DFT results

compound  symmetry  case  functional  surface energy [J/m2]
RuTe7Se32  P1  (210) surface  r²SCAN+rVV10  0.19